DFT results

Formula, Symmetry, Theory, Refractive index at long wavelengths, Electronic permittivity, Refractive index at 589 nm, Birefringence at long wavelengths, Birefringence at 589 nm, Onset of direct absorption at 1 per μm [eV]
KCrP2Se4S3, C2, r²SCAN+rVV10 shifted to the HSE06 gap, 2.45, 5.98, 2.65, 0.149, 0.221, 2.68